- In3Ir2Sc3 [P-62m, no. 189]: HISS calculated band gap 0.00 eV
- BaMg2As2 [I4/mmm]: HSE06 hybrid DFT calculated band gap 1.10 eV